{"formula": "rhombohedral C2 N3 Nb2 Ti3", "sg": "R3m, no. 160", "case": "W_{Nb} center (next to 3 C and 3 N), 16.7% W", "xc": "PBE", "density of states within about 0.4 eV of the Fermi energy [states/eV per atom]": 0.377}
{"formula": "tetragonal N2 Sb1 Th2", "sg": "I4/mmm, no. 139", "case": "In_{Sb} center, under -2% of biaxial strain in the (001) plane, 1 in 5", "xc": "r²SCAN+SOC", "density of states within about 0.4 eV of the Fermi energy [states/eV per atom]": 0.286}